DFT (PBEsol) run on VSi2 (space group P6222), randomly placed Si atoms on V sites, 3.2 per 100 lattice sites, or 10% of the V sites finished: typical dNN(V–V) = 3.08 Å, typical shortest V–Si distance for each V atom = 2.48 Å, typical dNN(Si–Si) = 2.46 Å